DFT results

| formula | symmetry | case | theory | static relative permittivity |
|---|---|---|---|---|
| YScIn2N4 | C2/m, #12 | (001) plane strained biaxially by -2.4% | r²SCAN | 48.1 |
| ThOsH6 | R-3m | +2% biaxial strain in the (10-10) plane | GGA-PBEsol | 48.7 |
| FrLuSe2 | R-3m, #166 | (10-10) plane strained biaxially by -0.8% | GGA-PBEsol | 13.6 |
| BaSr2S3 | Immm, #71 | - | r²SCAN | 11.8 |